compound & symmetry & system & method & remark & surface energy [J/m2] \\
\hline
CaMg(O$_{2}$)$_{2}$ (100) & P2$_{1}$/c & - & r2SCAN+rVV10 & - & 0.92 \\
MgAu$_{2}$O$_{4}$ (211) & I4$_{1}$/a & - & r²SCAN & - & 1.31 \\
LaPrFeN$_{2}$ (001) & Pnma & - & r²SCAN & - & 1.19 \\
HgZn$_{3}$Te$_{4}$ (230) & Pmn2$_{1}$ & - & r2SCAN+rVV10 & - & 0.34 \\
copper zinc tin selenide (110) & I-42m & - & r²SCAN & - & 0.45 \\
WNiB2 & C2/m & (31-1) surface, no spin & r²SCAN & - & 2.41 \\
LaGa$_{6}$ (101) & P4/mmm & - & r²SCAN & - & 0.85 \\
CsFeAl$_{2}$F$_{9}$ (131) & C2/c & - & r²SCAN & may be polar & 0.75 \\
Ba$_{8}$PtHf$_{7}$O$_{24}$ (10-13) & P-3m1 & - & r²SCAN & may be polar & 1.24 \\
BaCaSi (111) & F-43m & - & r2SCAN+rVV10 & - & 0.50 \\
LaRhC (001) & P4$_{2}$/mmc & - & r²SCAN & - & 1.46 \\
Ga6O3N4 & Imm2 & (010) surface & r²SCAN & may be polar & 1.42 \\
FeCo$_{2}$Si$_{6}$ (150) & Cmcm & spin polarisation off & r²SCAN & - & 1.67 \\
Cs$_{4}$KSiBiAs$_{2}$ (102) & P2$_{1}$/m & - & r²SCAN & perhaps lowered by a distortion & 0.16 \\
Ba$_{2}$PbTiO$_{6}$ (110) & P4mm & - & r²SCAN & - & 1.20 \\
MgFe2O4 & Fd-3m & (310) surface & r2SCAN+U & - & 1.48 \\
Ba$_{2}$ZrF$_{8}$ (012) & Pnma & - & r2SCAN+rVV10 & - & 0.66 \\
HfTi4N5 & I4/m & (310) surface & r²SCAN & - & 1.51 \\
Ni5Si3 & C2/c & (31-1) surface, no spin & r²SCAN & - & 2.06 \\
diphosphorus trisulfide (010) & Pnn2 & - & r2SCAN+rVV10 & - & 0.14 \\
Fe$_{2}$Al$_{2}$SiB$_{6}$ (081) & Cmmm & - & PBEsol & - & 1.63 \\
Sc$_{5}$TiB$_{8}$O$_{2}$ (11-3) & P2/m & - & r²SCAN & - & 2.18 \\
As1 Cd2 Ga1 S2 (01$\bar{1}$4) & P3m1, No. 156 & - & r2SCAN+rVV10 & - & 0.67 \\
Zr$_{3}$GeO (010) & Cmcm & - & r²SCAN & - & 1.61 \\
ScMg$_{3}$Al$_{5}$C$_{6}$ (0001) & P31m & - & r²SCAN & - & 1.23 \\
Li$_{2}$Ti$_{3}$Pt$_{2}$AuIn$_{3}$ (112) & I-4m2 & - & r²SCAN & may be polar & 1.62 \\
B4O5N3H7 & P21 & (011) surface & r2SCAN+rVV10 & - & 0.17 \\
Sc$_{2}$Os$_{3}$Al (10-13) & P6$_{3}$/mmc & - & r²SCAN & - & 2.18 \\
AgTe3 & R-3m & (11-26) surface & r2SCAN+rVV10 & - & 0.30 \\
PaTe$_{5}$ (010) & Cmcm & - & r2SCAN+rVV10 & - & 0.13 \\
LiBeSb (11-20) & P6$_{3}$mc & - & r2SCAN+rVV10 & - & 0.83 \\
YRuBeB (011) & Pna2$_{1}$ & - & r²SCAN & may be polar & 1.90 \\